DFT results

With r2SCAN+rVV10, we obtain for a 3-atom Sb cluster on bare ZrN(100) (lowest heaped or upright form) (remark: the program warned about an electronic state) a minimum intra-cluster Sb-Sb bond length of 2.75 angstrom, a min. distance to a surface nitrogen atom of 3.03 angstrom, an overall charge state of the cluster from Bader charge analysis of -1.18 e, a total Hirshfeld spin moment of the cluster of 0.8 μB and an energy to detach the cluster from the support with its shape held frozen (positive if bound) of 3.47 eV.
Calculations on Sb_3 cluster on the hydroxylated (-111) surface of monoclinic HfO2 with 2.3 nm⁻² terminal OH and 2.3 nm⁻² bridging OH (lowest in energy among the flat-lying isomers) with r2SCAN+rVV10 yield a minimum intra-cluster Sb-Sb bond length of 2.75 angstrom, a min. distance to a surface oxygen atom of 2.17 angstrom, an overall charge state of the cluster from Bader charge analysis of 0.11 e, a total Hirshfeld spin moment of the cluster of 0.8 μB and an energy to detach the cluster from the support with its shape held frozen (positive if bound) of 1.43 eV.
With r2SCAN+rVV10, we obtain for a 1T-PtSe2-monolayer-supported Sb4 cluster (lowest in energy among the flat-lying isomers) a minimum intra-cluster Sb-Sb bond length of 2.76 angstrom, a min. distance to a surface selenium atom of 2.96 angstrom, an overall charge state of the cluster from Bader charge analysis of 0.32 e, a total Hirshfeld spin moment of the cluster of 0.0 μB and an energy to detach the cluster from the support with its shape held frozen (positive if bound) of 0.96 eV.